{"formula": "B hopping along Si⁰-Si¹⁺-O at a thick rough Si(001)/SiO2 interface, model C (entry 45: Si-Si 2.35 Å, Si-O-Si 143°)", "xc": "PET-MAD (a learned potential)", "energy change in the hop [eV]": -1.87}
{"formula": "interfacial Si diffusion step in Ge-substituted Si(001)/SiO2 model A (route Si³⁺–Ge–Si⁴⁺, Ge at the O position, across #2, θ(Si–O–Si) = 124°)", "xc": "r²SCAN (CP2K, relaxed, arrangements: 3)", "energy change in the hop [eV]": 0.240}
{"formula": "O jump along Si⁰–Si²⁺–O in SiO2/Si(001) interface model A at a strain of +3.0% (entry 30, d(Si–Si) = 2.39 Å, ∠Si–O–Si = 141°)", "xc": "HSE06 hybrid DFT", "energy change in the hop [eV]": 5.03, "migration barrier [eV]": 5.49}
{"formula": "As hopping along O-Si⁴⁺-O at a Si(110)/SiO2 interface, model C (around 5: Si-O-Si 129° and 154°) at +2.4% strain", "xc": "HSE06 hybrid DFT", "energy change in the hop [eV]": -0.440}
{"formula": "P diffusion via the O-Si⁴⁺-O pathway in amorphous SiO2 (model D, site 128, Si-O-Si bond angles of 150° and 133°)", "xc": "HSE06 (CP2K, on a learned potential's structure)", "energy change in the hop [eV]": -2.95}